Computed values

1. trigonal F4 Sr1 Tl2 (P$\bar{3}$m1, no. 164): r2SCAN meta-GGA E$_{form}$ -2.87 eV/atom